First-principles data

When Hf(NO3)4 adsorbed on a full inhibitor layer of acetic acid (bound by AcOH + OH* → C2H3O2* + H2O; 3.4 per nm²), less one molecule per cell, on a-SiO2 with an OH site density of 4.1 sites/nm² (1.45 nm² supercell, gas pressure 10 Pa) is calculated with transition-state theory on optB88-vdW//r²SCAN+rVV10 (remark: not checked against measurements; one patch of a glass that a learned potential made; the slab has a lower form; with estimated vibrations), the log10(θ) at adsorption-desorption equilibrium for the intact molecule, 250 °C, reactions ignored is -1.6.
We ran transition-state theory on r²SCAN+rVV10 on SnCl4 adsorbed on a-Si3N4 with an areal density of 4.3 per nm² for NH2 and 4.3 per nm² for NH (1.16 nm² supercell, gas pressure 10 Pa) (remark: not checked against measurements; one patch of a glass that a learned potential made; the slab has a lower form) and found that its log10(θ) at adsorption-desorption equilibrium for the intact molecule, 250 °C, reactions ignored is -0.1.
We ran transition-state theory on optB88-vdW//r²SCAN+rVV10 on bis(tert-butylimido)bis(dimethylamido)molybdenum adsorbed on a full inhibitor layer of 3-hexyne (bound by hexyne → C6H9* + ½ H2; 3.4 per nm²) on clean (110) facet of W (1.48 nm² supercell, gas pressure 10 Pa) (remark: not checked against measurements; its electronic state is in doubt; with estimated vibrations) and found that its log10(θ) at adsorption-desorption equilibrium for the intact molecule, 250 °C, reactions ignored is -6.3.
When (cyclopentadienyl)tris(dimethylamido)hafnium adsorbed on a-HfO2 with an OH site density of 6.7 sites/nm² (1.19 nm² supercell, gas pressure 10 Pa) is calculated with transition-state theory on ωB97M-V//r²SCAN+rVV10 (remark: not checked against measurements; includes a rearrangement of the surface; one patch of a glass that a learned potential made), the log10(θ) at adsorption-desorption equilibrium for the intact molecule, 250 °C, reactions ignored is -2.4.
We ran transition-state theory on optB88-vdW//r²SCAN+rVV10 on tetrakis(dimethylamido)hafnium adsorbed on a full inhibitor layer of trimethoxy(propyl)silane (bound by Si(nPr)(OMe)3 → SiC5H13O2* + CH2O* + ½ H2; 2.0 per nm²), less one molecule per cell, on bare Mo(110) (1.54 nm² cell, gas at 10 Pa) (remark: not checked against measurements; with estimated vibrations) and found that its log10(θ) at adsorption-desorption equilibrium for the intact molecule, 250 °C, reactions ignored is -9.5.
When (cyclopentadienyl)tris(dimethylamido)hafnium adsorbed on a full inhibitor layer of butanethiol (bound by BuSH → C4H9S* + ½ H2; 5.7 per nm²), less one molecule per cell, on clean (0001) facet of Ru (1.57 nm² supercell, gas pressure 10 Pa) is calculated with transition-state theory on optB88-vdW//r²SCAN+rVV10 (remark: not checked against measurements; with estimated vibrations), the log10(θ) at adsorption-desorption equilibrium for the intact molecule, 250 °C, reactions ignored is -7.2.
When (cyclopentadienyl)tris(dimethylamido)hafnium adsorbed on a full inhibitor layer of hexafluoroacetylacetone (enol) (bound by Hhfac → C5HO2F6* + ½ H2; 2.7 per nm²), less one molecule per cell, on clean (111) facet of Cu (1.48 nm² supercell, gas pressure 10 Pa) is calculated with transition-state theory on r²SCAN+rVV10 (remark: not checked against measurements; the inhibitors move aside, over an unknown barrier; with estimated vibrations), the log10(θ) at adsorption-desorption equilibrium for the intact molecule, 250 °C, reactions ignored is -4.1.